When the reaction [C5H7O2]* + Hf(MeCp)2Me2 → Me* + [C5H7O2]Hf(MeCp)2Me* (Hf(MeCp)2Me2 = dimethylbis(methylcyclopentadienyl)hafnium) at a full inhibitor layer of acetylacetone (enol) (bound by Hacac + OH* → C5H7O2* + H2O; 3.3 per nm²) on amorphous HfO₂ with 6.7 OH per 100 Å² of surface (1.19 nm² surface unit cell, gas-phase pressure of 10 Pa) is calculated with transition-state theory on HSE06-D3(BJ)//r2SCAN+rVV10 (remark: not checked against measurements; from a constrained structure, not a true saddle; one patch of a glass that a learned potential made; with estimated vibrations), the Arrhenius activation energy of the reaction from the adsorbed state (250 °C) is 3.02 eV, the log10 of the rate constant of the reaction from the adsorbed state in s⁻¹ (250 °C) is -17.8 and the log10 of the reaction probability per collision (250 °C) is -29.7.
We ran transition-state theory on rev-vdW-DF2//r2SCAN+rVV10 on the reaction Cl* + RuO4 → RuO4Cl* (bound by one of its O in the place of that Cl) on (101)-oriented α-cristobalite SiO₂ capped with 4.9 Cl atoms per nm² of surface (1.63 nm² surface unit cell, gas-phase pressure of 10 Pa) (remark: this method missed its lab check on sticking probabilities) and found that its Arrhenius activation energy of the reaction from the adsorbed state (250 °C) is 1.29 eV, its log10 of the rate constant of the reaction from the adsorbed state in s⁻¹ (250 °C) is -1.1, its log10 of the reverse rate constant in s⁻¹ (250 °C) is 5.6 and its log10 of the forward rate per site in s⁻¹, ignoring the reverse reaction (250 °C) is -10.4.